{"formula": "Ba8Au2In", "sg": "C2/m, No. 12", "xc": "r2SCAN meta-GGA", "D_calc [g cm⁻³]": 5.38}